{"formula": "Mn2Pt9Sn", "sg": "P4/mmm", "xc": "r2SCAN+rVV10", "DOS within ~0.4 eV of EF [states/eV per atom]": 0.646, "spin polarization around the Fermi energy [%]": 18.95, "largest local spin magnetic moment μ_spin [Bohr magnetons]": 4.145}
{"formula": "FePt2Ni5", "sg": "Cmmm", "case": "neutral O_i center, calculated in a cell of 32 atoms", "xc": "GGA-PBEsol", "remark": "doubtful", "net spin magnetic moment per cell [Bohr magnetons]": 27.36}
{"formula": "CdCN2", "sg": "R-3m", "case": "Ge_N center, 12.5% Ge doping", "xc": "SOGGA11", "theoretical largest gap near EF [eV]": 1.102, "theoretical energy gap between occupied and unoccupied states [eV]": 0.000}
{"formula": "β-PbO2", "case": "(100) slab, film thickness 12.5 Å", "xc": "N12", "E_vac − E_CBM [eV]": 7.34}
{"formula": "chalcopyrite CdGeAs2", "experiment": "band gap 0.53 eV (0 K)", "xc": "HSE", "theoretical largest gap near EF [eV]": 0.614, "theoretical energy gap between occupied and unoccupied states [eV]": 0.614}
{"formula": "BaZn3Al4", "sg": "P4/mmm", "case": "Si substituting for Al, 1 in 16", "xc": "HSE", "remark": "doubtful", "ΔE_sub [eV]": 0.35}
{"formula": "Mg2GaAl2", "sg": "P2/m", "case": "(001) surface, 13.8 Å film", "xc": "rMS-RPBEl", "remark": "doubtful: it includes the strain energy of another functional's geometry", "E_surf [J/m^2]": 0.93}
{"formula": "MgCd4Se2Te3", "sg": "R3m", "xc": "SCAN", "reciprocal of the direction-averaged inverse hole effective mass [mₑ]": 0.275}
{"formula": "Li2YO6I", "sg": "R-3", "case": "Te_I center, 1 in every 4 substituted", "xc": "r²SCAN", "theoretical largest gap near EF [eV]": 3.491, "theoretical energy gap between occupied and unoccupied states [eV]": 0.000}
{"formula": "Na5Cl4Br", "sg": "C2/m", "case": "(010) surface, 8.0 Å film", "xc": "MACE-MPA-0 (machine-learned potential)", "E_surf [J/m^2]": 0.33}
{"formula": "NiAu2", "sg": "I4/mmm", "case": "(110) slab, film thickness 6.0 Å", "xc": "HSE", "E_vac − EF [eV]": 5.20}
{"formula": "Pd7In", "case": "film, in (100) orientation,, thickness of about 8 Å, with substitution of the outermost In by Mg", "xc": "GGA-PBEsol", "E_vac − EF [eV]": 4.92}
{"formula": "MoPt5", "case": "film, in (010) orientation,, thickness of about 12 Å, with substitution of the outermost Pt by Au", "xc": "v2-sregTM", "theoretical E_gap [eV]": 0.00}
{"formula": "BaCuCrTe3", "sg": "P21/m", "xc": "r²SCAN", "net magnetization [μ_B/atom]": 0.50}
{"formula": "ZrMn2B2", "sg": "I4/mmm", "case": "(100) surface, 11.8 Å film", "xc": "r²SCAN", "DOS within ~0.2 eV of EF [states/eV per atom]": 0.498, "spin polarization around the Fermi energy [%]": -0.30, "largest local spin magnetic moment μ_spin [Bohr magnetons]": 3.650}
{"formula": "RbNaCdO2", "sg": "C2/c", "case": "(001) slab, film thickness 4.8 Å", "xc": "r2SCAN+D3(BJ)-ATM", "VBM depth below vacuum [eV]": 2.85}